Within r2SCAN meta-GGA, a Zn atom (bonded to 5 O; 3.82 Å from the defect) at interstitial H (charge -1; as H on metal; nearest metals Zn at 1.7 Å, In at 1.8 Å, Ga at 3.0 Å, Zn at 3.0 Å and Ga at 3.5 Å) in amorphous InGaZnO4 (cooled at 270 K/ps) (remark: such values missed their lab check; a learned potential made the glass; usually not the lowest form at this charge) is found to have an electric quadrupole interaction constant C_Q(⁶⁷Zn) of 21.3 MHz and an asymmetry parameter of the nuclear quadrupole interaction of 0.29.